According to PET-OMat-S (machine-learned potential), a neutral interstitial Cu atom in ST12 germanium (24 atoms per supercell, pure elements as reference) has a formation energy of 0.53 eV.
According to DFT-PBE, Ga substituting for Si in GeSiO4 in Cmmm (1 in 4) has a lattice constant a of 6.230 Å, a lattice constant b of 6.231 Å, a lattice constant c of 2.842 Å, a mean distance from the doped site to its 6 nearest neighbours of 1.960 Å and a change in volume per atom of 3.687 %.
At the DFT-PBEsol level, TiSnGeSiO8 in P1 (remark: doubtful: two programs disagree under PBEsol) shows a hole mass (harmonic mean over directions) of 3.520 m_e and a Poisson's ratio (Hill average) of 0.073.
According to DFT (r2SCAN), a neutral interstitial Kr atom in zirconium dioxide in Ccce (24-atom simulation cell, +2% equibiaxial strain parallel to (110)) has a computed widest gap near the Fermi level of 3.830 eV and a computed gap between filled and empty levels of 3.830 eV. Experiment gives ZrO2 (phase not stated) a band gap of 5.8 eV (gate oxide).
According to DFT-PBEsol, the (010) surface of GeSc2Se2Te2 in Imm2 (8.5 Å film) has an ionization energy of 4.78 eV.
At the DFT (LDA) level, a neutral Ge vacancy (site 1 of 2) in SnGeSiN4 in Pm (28-atom cell) (remark: doubtful: the moment doesn't fit the electron count, so bands are partly filled on this k-mesh) shows a net spin moment of the cell of 2.716 μB and a largest spin moment on one atom of 0.656 μB.
According to DFT-PBE, the (100) facet of C54-titanium disilicide (5.9-Å-thick slab) has a work function of 3.77 eV. Measurements on TiSi2 (Fddd) find a work function of 4 eV (approximate mid-value of reported values).
According to DFT-PBE, Ir3 O8 W1 in P2/m has a volume of 11.2 Å³/atom.